CCSD(T)//ωB97X-D3(BJ) predicts that the gas-phase dissociative electron attachment e⁻ + TeCl(NMe2) → Te(NMe2)⁻ + Cl (remark: not checked against measurements) has a thermochemical threshold energy at 0 K of 1.07 eV.
r2SCAN+rVV10 with PBEsol's Born charges and ε∞ predicts that an anatase cell of 8 TiO2 units in which lanthanum replaces 2 of the titanium atoms and chlorine replaces 2 of the oxygen atoms (lowest-energy configuration found, relaxed to zero stress, space group P-1, parent anatase axes with a ≤ b, single domain at 0 K and constant strain) (remark: this method missed its lab check; the anatase cell is probably only metastable; the anatase cell is partly reconstructed) has a mean static permittivity of 19.3, a static permittivity along a of 16.1, a static permittivity along b of 24.5 and a static permittivity along c of 17.3.